Simulation summary

At the PBEsol ΔSCF on r²SCAN+rVV10 geometries level, an O atom (in C2HF3O2; bonded to C, and to Si of the surface) of reacted CF3COOH (turned into C3H4F3O2 (with CH3 from the slab, on Si)) on silylated SiO₂ (α-cristobalite, (101) face) with 2.4 –OSi(CH₃)₃ and 2.4 residual OH per nm² (θ = 0.61 nm⁻²) (remark: not checked against measurements; one of several forms of this termination; other products may be lower) shows an O 1s BE shift (reference: O attached to C in CF₃COOH vapor) of -2.35 eV.
According to r²SCAN ΔSCF, an O atom (neighbours Ga at 1.86 Å (which has 3 O), Zn at 1.87 Å (4 O), In at 2.06 Å (6 O); 2.84 Å from the defect) at an O vacancy (charge 0; the missing O was bonded to 1 In, 1 Ga and 1 Zn; nearest metals Ga at 1.4 Å, Zn at 1.8 Å, In at 2.2 Å, Zn at 3.0 Å and In at 3.5 Å) in underdense amorphous InGaZnO₄ of density 5.24 g/cm³ (remark: not checked against measurements; a learned potential made the glass) has a ΔBE(O 1s) relative to the O mean in the defect-free film of -0.42 eV.